First-principles data

VNi12Sn3 [P4/mmm]
functional: r2SCAN meta-GGA
states at Fermi level with spin-orbit coupling: 0.28 per eV per atom

Sr2Au15Sn2 [R-3m]
functional: r2SCAN meta-GGA
states at Fermi level with spin-orbit coupling: 0.31 per eV per atom

rhombohedral Ba2 Pd3 Sn1 [R-3m]
functional: r2SCAN meta-GGA
states at Fermi level with spin-orbit coupling: 0.73 per eV per atom

wurtzite HgS [P63mc]
functional: r²SCAN+rVV10
states at Fermi level with spin-orbit coupling: 0.00 per eV per atom

orthorhombic H3 Ir1 Sc1 [Cmcm]
functional: r2SCAN meta-GGA
states at Fermi level with spin-orbit coupling: 0.11 per eV per atom
cohesive energy with spin-orbit coupling: 4.13 eV/atom

orthorhombic Au5 Sc1 [Cmmm]
functional: r2SCAN meta-GGA
states at Fermi level with spin-orbit coupling: 0.36 per eV per atom

PtAu2Ga6 [Immm]
functional: r2SCAN meta-GGA
states at Fermi level with spin-orbit coupling: 0.38 per eV per atom

Y2GaSn [Amm2]
functional: r2SCAN meta-GGA
states at Fermi level with spin-orbit coupling: 0.64 per eV per atom

orthorhombic Pt1 Sn3 V12 [Pmmm]
functional: r2SCAN meta-GGA
states at Fermi level with spin-orbit coupling: 0.97 per eV per atom

trigonal Ge2 Ir2 Mg1 Zn3 [P3m1]
functional: r2SCAN meta-GGA
states at Fermi level with spin-orbit coupling: 0.19 per eV per atom

monoclinic Ag6 Au3 In2 [C2/m]
functional: r2SCAN meta-GGA
states at Fermi level with spin-orbit coupling: 0.28 per eV per atom

monoclinic Au8 In2 Si1 [Cm]
functional: r2SCAN meta-GGA
states at Fermi level with spin-orbit coupling: 0.28 per eV per atom

hexagonal In3 Ir1 Ni2 Y3 [P-62m]
functional: r2SCAN meta-GGA
states at Fermi level with spin-orbit coupling: 0.83 per eV per atom

monoclinic La4 Ni1 Sn1 [P21/m]
functional: r2SCAN meta-GGA
states at Fermi level with spin-orbit coupling: 0.68 per eV per atom

tetragonal Fe2 Pt9 Sc1 [P4/mmm]
functional: r2SCAN meta-GGA
states at Fermi level with spin-orbit coupling: 0.67 per eV per atom
cohesive energy with spin-orbit coupling: 5.51 eV/atom

tetragonal Bi1 Ca1 [P4/mmm]
functional: r²SCAN+rVV10
states at Fermi level with spin-orbit coupling: 0.32 per eV per atom

hexagonal P1 Pt1 Ti1 [P-62m]
functional: r2SCAN meta-GGA
states at Fermi level with spin-orbit coupling: 0.67 per eV per atom
cohesive energy with spin-orbit coupling: 5.39 eV/atom

rhombohedral Au1 Ni3 P8 [R-3]
functional: r2SCAN meta-GGA
states at Fermi level with spin-orbit coupling: 0.30 per eV per atom

monoclinic Ag1 Au8 Ge2 [C2/m]
functional: r2SCAN meta-GGA
states at Fermi level with spin-orbit coupling: 0.31 per eV per atom

orthorhombic Pt2 Rh1 Ta1 [Amm2]
functional: r2SCAN meta-GGA
states at Fermi level with spin-orbit coupling: 0.28 per eV per atom
cohesive energy with spin-orbit coupling: 6.49 eV/atom

orthorhombic Ir1 Pd3 V2 [Pmm2]
functional: r2SCAN meta-GGA
states at Fermi level with spin-orbit coupling: 0.77 per eV per atom

tetragonal Au5 Mg1 Te1 [P4/mmm]
functional: r2SCAN meta-GGA
states at Fermi level with spin-orbit coupling: 0.40 per eV per atom

tetragonal Ir4 Si3 Y2 Zn1 [P-4m2]
functional: r2SCAN meta-GGA
states at Fermi level with spin-orbit coupling: 0.57 per eV per atom
cohesive energy with spin-orbit coupling: 5.93 eV/atom

LaIn3Bi2 [C2/c]
functional: r²SCAN+rVV10
states at Fermi level with spin-orbit coupling: 0.49 per eV per atom

ThCu5In [Pnma]
functional: r2SCAN meta-GGA
states at Fermi level with spin-orbit coupling: 0.36 per eV per atom

tetragonal Ir1 La4 S3 [I4/mmm]
functional: r²SCAN+rVV10
states at Fermi level with spin-orbit coupling: 0.96 per eV per atom
cohesive energy with spin-orbit coupling: 6.07 eV/atom

hexagonal Ge2 Ir1 Sc3 Zn3 [P-62m]
functional: r2SCAN meta-GGA
states at Fermi level with spin-orbit coupling: 0.46 per eV per atom

HfZrTi [P63/mmc]
functional: r2SCAN meta-GGA
states at Fermi level with spin-orbit coupling: 0.73 per eV per atom
cohesive energy with spin-orbit coupling: 5.43 eV/atom

monoclinic Ga1 Ir1 La2 [P21/m]
functional: r2SCAN meta-GGA
states at Fermi level with spin-orbit coupling: 0.80 per eV per atom

tetragonal Au1 Mg1 Sr1 [P4/nmm]
functional: r2SCAN meta-GGA
states at Fermi level with spin-orbit coupling: 0.65 per eV per atom

MgZr2Au6 [C2/m]
functional: r2SCAN meta-GGA
states at Fermi level with spin-orbit coupling: 0.38 per eV per atom

tetragonal Co5 Ti4 W1 [P4/mmm]
functional: r2SCAN meta-GGA
states at Fermi level with spin-orbit coupling: 0.54 per eV per atom
cohesive energy with spin-orbit coupling: 5.22 eV/atom